DFT results

formula & symmetry & case & method & remark & principal component of A(¹⁷⁷Hf) with the smallest absolute value [MHz] & ¹⁷⁷Hf HFC principal value A$_{ii}$ (second largest in magnitude) [MHz] & principal component of A(¹⁷⁷Hf) with the largest absolute value [MHz] \\
\hline
polar orthorhombic HfO$_{2}$ & Pca2$_{1}$ & N–vacancy complex (NO–VO), charge 0, spin 1/2, on the O site with 3 Hf at a mean 2.10 Å and the O site with 4 Hf at a mean 2.18 Å, about C1 symmetry, nucleus: Hf with 6 O at 2.10 to 2.21 Å, with the most spin & HSE06 & hardly checked against measurements for such a metal; the electron may be partly the host's own; the orbital term is left out, and may be large; the isotropic part lacks core polarization & 223 & 225 & 269 \\